First-principles data

- Ba2BiCsI2 (P-3m1): r2SCAN+rVV10 average volume per atom 49.0 Å³ per atom
- SrCaHf2O6 (P21/m), (100) surface: r2SCAN+rVV10 surface energy per unit area 1.64 J/m2
- CuNiTe2 (P-3m1): r²SCAN average volume per atom 19.4 Å³ per atom
- HoNi6PbPt24 (P4/mmm): r²SCAN average volume per atom 15.0 Å³ per atom
- InS3SeSmSr (Pnma): r2SCAN+rVV10 volumetric mass density 5.23 g/cm3, decomposition energy (negative if stable) 40 meV per atom
- Cd2Cu3MnTi4 (P4mm): r²SCAN formation enthalpy -0.10 eV per atom
- GaH4InP4Zn (I-4): HSE formation enthalpy -0.24 eV per atom
- Ba2CuIrO6 (I4/m): r2SCAN+U total magnetic moment per atom 0.00 Bohr magnetons per atom